{"compound": "tetragonal RuCo2Ni2Si10", "space_group": "I4mm", "system": "-0.75% (001) biaxial strain", "method": "SevenNet-0 (machine-learned potential)", "energy relative to the unstrained structure [meV atom⁻¹]": 0.237, "average in-plane normal stress (+ tensile, − compressive) [GPa]": -0.374}
{"compound": "bütschliite K2CaC2O6", "system": "uniaxially strained by +4.5% along [1-100], zero transverse strain", "method": "MACE-MPA-0+D3(BJ) (machine-learned potential)", "energy relative to the unstrained structure [meV atom⁻¹]": 10.67, "tension-positive uniaxial stress [GPa]": 5.119}
{"compound": "hexagonal Hf2NbMoN4", "space_group": "P-6m2", "system": "biaxially strained by +1% in the (0001) plane, cell otherwise fixed", "method": "PET-OMAD-S (machine-learned potential)", "energy relative to the unstrained structure [meV atom⁻¹]": 4.127, "average in-plane normal stress (+ tensile, − compressive) [GPa]": 6.036}
{"compound": "trigonal Ga2AlPAs2", "space_group": "P3m1", "system": "uniaxially strained by +2.4% along [0001], zero transverse strain", "method": "GFN1-xTB (tight binding)", "energy relative to the unstrained structure [meV atom⁻¹]": 4.350, "tension-positive uniaxial stress [GPa]": 2.575}
{"compound": "orthorhombic SnO", "space_group": "Pmn21", "system": "uniaxially strained by -0.5% along [001]", "method": "PBEsol+D3(BJ)", "remark": "doubtful: it relaxed to a cell whose proportions differ from the given one's by over 8%", "energy relative to the unstrained structure [meV atom⁻¹]": 0.053, "tension-positive uniaxial stress [GPa]": -0.265}
{"compound": "orthorhombic MgZn2O3", "space_group": "Imm2", "system": "uniaxially strained by +1.2% along [001]", "method": "vdW-DF2", "energy relative to the unstrained structure [meV atom⁻¹]": 0.360, "tension-positive uniaxial stress [GPa]": 0.772}
{"compound": "rhombohedral BaHfN2", "space_group": "R3m", "system": "+2.4% (0001) biaxial strain", "method": "PET-MAD-S 1.6+D3(BJ) (machine-learned potential)", "energy relative to the unstrained structure [meV atom⁻¹]": 13.00, "average in-plane normal stress (+ tensile, − compressive) [GPa]": 4.293}
{"compound": "tetragonal BaCaNb2O6", "space_group": "P4/mmm", "system": "uniaxially strained by +0.75% along [100]", "method": "PET-MAD-S 1.6 (machine-learned potential)", "energy relative to the unstrained structure [meV atom⁻¹]": 0.671, "tension-positive uniaxial stress [GPa]": 2.181}
{"compound": "monoclinic NbTi5O12", "space_group": "C2/m", "system": "biaxially strained by -2.4% in the (001) plane, cell otherwise fixed", "method": "DFT (PBEsol)", "energy relative to the unstrained structure [meV atom⁻¹]": 21.88, "average in-plane normal stress (+ tensile, − compressive) [GPa]": -14.10}
{"compound": "CuZr", "space_group": "Pm-3m", "system": "+3% biaxial strain in the (111) plane, other dimensions held", "method": "EAM (force field)", "energy relative to the unstrained structure [meV atom⁻¹]": 25.24, "average in-plane normal stress (+ tensile, − compressive) [GPa]": 7.537}
{"compound": "tetragonal Ba3ZrTi2O9", "space_group": "P4mm", "system": "uniaxially strained by +1% along [001]", "method": "DFT (PBEsol)", "energy relative to the unstrained structure [meV atom⁻¹]": 0.456, "tension-positive uniaxial stress [GPa]": 1.086}
{"compound": "monoclinic ordered In0.5Ga0.5N", "space_group": "Cm", "system": "uniaxially strained by +1.5% along [010], zero transverse strain", "method": "PET-OMat-S (machine-learned potential)", "energy relative to the unstrained structure [meV atom⁻¹]": 2.319, "tension-positive uniaxial stress [GPa]": 3.525}
{"compound": "hexagonal ordered In0.5Ga0.5S", "space_group": "P-6m2", "system": "uniaxially strained by -3% along [0001]", "method": "PBE+D3", "energy relative to the unstrained structure [meV atom⁻¹]": 3.170, "tension-positive uniaxial stress [GPa]": -1.484}
{"compound": "rhombohedral ordered Ga0.2Al0.8As", "space_group": "R3m", "system": "uniaxially strained by +2.4% along [0001], zero transverse strain", "method": "GFN1-xTB (tight binding)", "energy relative to the unstrained structure [meV atom⁻¹]": 4.426, "tension-positive uniaxial stress [GPa]": 2.614}
{"compound": "tetragonal ordered InP0.5As0.5", "space_group": "P-4m2", "system": "+3.6% [110]/[001] shear strain", "method": "RPBE", "energy relative to the unstrained structure [meV atom⁻¹]": 3.961, "shearing stress (τ) [GPa]": 1.243}
{"compound": "orthorhombic TiWAs2", "space_group": "Imm2", "system": "-0.5% (010) biaxial strain", "method": "optB88-vdW", "energy relative to the unstrained structure [meV atom⁻¹]": 0.553, "average in-plane normal stress (+ tensile, − compressive) [GPa]": -1.115}
{"compound": "monoclinic HfPtS4", "space_group": "P2/m", "system": "+1% (100) biaxial strain", "method": "PBE+D3(BJ)", "energy relative to the unstrained structure [meV atom⁻¹]": 1.632, "average in-plane normal stress (+ tensile, − compressive) [GPa]": 1.429}
{"compound": "hexagonal BP", "space_group": "P63/mmc", "system": "uniaxially strained by +1% along [1-100]", "method": "GFN1-xTB (tight binding)", "energy relative to the unstrained structure [meV atom⁻¹]": 1.733, "tension-positive uniaxial stress [GPa]": 3.526}
{"compound": "BaZrIn6", "space_group": "P4/mmm", "system": "+2% uniaxial strain along [001], other dimensions held", "method": "PET-MAD-S 1.6 (machine-learned potential)", "energy relative to the unstrained structure [meV atom⁻¹]": 2.558, "tension-positive uniaxial stress [GPa]": 1.561}
{"compound": "orthorhombic NbV2In", "space_group": "Ama2", "system": "-0.75% (001) biaxial strain", "method": "PET-OMat-S (machine-learned potential)", "energy relative to the unstrained structure [meV atom⁻¹]": 1.151, "average in-plane normal stress (+ tensile, − compressive) [GPa]": -1.457}
{"compound": "tetragonal ordered Hg0.5Zn0.5Te", "space_group": "P-4m2", "system": "uniaxially strained by -2.25% along [110]", "method": "DFT (PBEsol)", "energy relative to the unstrained structure [meV atom⁻¹]": 1.487, "tension-positive uniaxial stress [GPa]": -0.647}
{"compound": "orthorhombic LiAuS", "space_group": "Fddd", "system": "+2% (100) biaxial strain", "method": "DFT (PBE)", "energy relative to the unstrained structure [meV atom⁻¹]": 2.379, "average in-plane normal stress (+ tensile, − compressive) [GPa]": 1.056}
{"compound": "rhombohedral Ca3SiGe5", "space_group": "R3", "system": "-2.4% (0001) biaxial strain", "method": "PET-MAD-S 1.6 (machine-learned potential)", "energy relative to the unstrained structure [meV atom⁻¹]": 11.10, "average in-plane normal stress (+ tensile, − compressive) [GPa]": -3.297}
{"compound": "Ti2Cl3Br3", "system": "sheet, +2% biaxial strain in its plane", "method": "PET-OMat-S (machine-learned potential)", "energy relative to the unstrained structure [meV atom⁻¹]": 2.199, "mean in-plane 2D stress (positive = tensile) [N/m]": 0.374}